Σ3(110)/(114)[1-10] asymmetric tilt GB in bcc W by PBEsol + Landauer transport (remark: the same calculation in r2SCAN missed its lab check) => ASR (area-specific resistance) 1.49 fΩ m², mean probability of electron backscattering into the (110) grain for incidence from that grain 56.1 %, mean probability of electron backscattering into the (114) grain for incidence from that grain 59.5 %, G/A (Landauer) 0.3873 ×10¹⁵ S/m²
N-terminated rock-salt TaN(111) / bcc Mo(110) junction, listed from the bottom up, matched at 5:6 surface cells, strained by up to 0.7%, each crystal's close-packed rows turned from the last one's by 19° by r2SCAN + Landauer transport (remark: this method missed its lab check on sharp joins of pure metals; an idealized interface) => ASR (area-specific resistance) 1.78 fΩ m², mode-averaged reflection probability of electrons injected from the bottom TaN electrode 76.3 %, R̄ (incident from top Mo) 65.7 %, G/A (Landauer) 0.3997 ×10¹⁵ S/m²